Computed values

formula	system	theory	remark	intensity-weighted band centre (harmonic) [cm-1]
α-cristobalite SiO2(101) surface with 4.9 single silanol groups per nm²	band of the antisymmetric deformation of CH3 bonded to C (2 modes per cell) at the reacting site after the step O-SiMe3* + ZnEt2 → O-ZnEt* + SiMe3Et (earlier: SiMe3(NMe2) binds at O-H and loses NMe2 as HNMe2), cell area 1.6 nm²	rev-vdW-DF2	such values missed their lab check in r2SCAN+rVV10; the product may have lower forms	1447